Simulation summary

When In2Ga2SbAs3 (P4mm) is calculated with PET-OMAD-S (machine-learned potential) (remark: doubtful: the cell and its end members may not have kept one structure), the energy relative to the composition-weighted average of InGaSb2 and InGaAs2 in their P4/nmm forms is 0.025 meV atom⁻¹.
We ran r2SCAN+SOC on InGaSbAs (P4/nmm) (remark: doubtful: the cell and its end members may not have kept one structure) and found that its energy relative to the composition-weighted average of InGaSb2 and InGaAs2 in their P4/nmm forms is -0.189 meV atom⁻¹.